formula & system & functional & remark & unrelaxed -1 → -2 transition level above the valence band of orthorhombic Hf$_{0.5}$Zr$_{0.5}$O$_{2}$ [eV] & lattice relaxation energy following the vertical -1 → -2 transition [eV] & offset ΔQ of the potential energy minima in the configuration coordinate diagram, -1/-2 [amu^½ Å] \\
\hline
oxygen at an interstitial site near the junction of orthorhombic-phase Hf$_{0.5}$Zr$_{0.5}$O$_{2}$(100) and amorphous SiO$_{2}$ & depth 0.8 Å in amorphous SiO$_{2}$ measured from interface 2, bonds to 1 O and 1 Si in the +2 charge state and to 1 Hf and 2 Si in the -2 state & HSE06 & one site in one model; a metastable level; not converged with the cell's size; this method missed its lab check; includes rebonding & 4.87 & 2.63 & 11.4 \\